Calculated properties

gaseous FeBr2, name: iron dibromide | binary-encounter-Bethe (BEB) theory on G0W0 levels//ωB97X-D3(BJ) (remark: not checked against measurements) | electron-impact TICS at 100 eV: 11.3 Å² | electron-impact TICS at 200 eV: 8.90 Å² | electron-impact TICS at 500 eV: 5.31 Å² | electron-impact TICS at 1000 eV: 3.26 Å²